{"compound": "rhombohedral Ba2Ca2GdGe9", "space_group": "R3m, No. 160", "method": "PBE+U", "net magnetic moment μ [μ_B/atom]": 0.52}
{"compound": "trigonal TiReS3Se", "space_group": "P3m1, No. 156", "system": "constrained to the WReS3Se lattice", "method": "PBE+D3(BJ)", "net magnetic moment μ [μ_B/atom]": 0.09}
{"compound": "tetragonal BaEuTi2O6", "space_group": "I-42m, No. 121", "method": "DFT-LDA", "net magnetic moment μ [μ_B/atom]": 0.68}
{"compound": "cubic TiPtAl2", "space_group": "Fm-3m, No. 225", "method": "WC", "net magnetic moment μ [μ_B/atom]": 0.53}
{"compound": "cubic tetrairon nitride", "space_group": "Pm-3m, No. 221", "method": "DFT-LDA", "net magnetic moment μ [μ_B/atom]": 1.34, "lab value": "saturation moment per atom 1.8 μB"}
{"compound": "tetragonal FePtNi6", "space_group": "P4/mmm, No. 123", "method": "DFT (PBEsol)", "net magnetic moment μ [μ_B/atom]": 0.83}
{"compound": "hexagonal AlVTe4", "space_group": "P-6m2, No. 187", "method": "DFT-LDA", "net magnetic moment μ [μ_B/atom]": 0.13}
{"compound": "trigonal W3VS7Se", "space_group": "P3m1, No. 156", "system": "+2.4% biaxial strain parallel to (0001), zero out-of-plane strain", "method": "DFT-LDA", "net magnetic moment μ [μ_B/atom]": 0.05}
{"compound": "monoclinic ordered K0.5Na0.5Co2Se2", "space_group": "C2/m, No. 12", "system": "(001) in-plane biaxial strain of +1.5%", "method": "DFT (PBEsol)", "net magnetic moment μ [μ_B/atom]": 0.42}
{"compound": "ilmenite-type manganese metagermanate", "method": "MS2", "net magnetic moment μ [μ_B/atom]": 0.00}
{"compound": "orthorhombic La3PbVO8", "space_group": "Cmcm, No. 63", "method": "PBE+U", "net magnetic moment μ [μ_B/atom]": 0.00}
{"compound": "tetragonal La2CoHfO6", "space_group": "P4/mmm, No. 123", "method": "AM05", "net magnetic moment μ [μ_B/atom]": 0.04}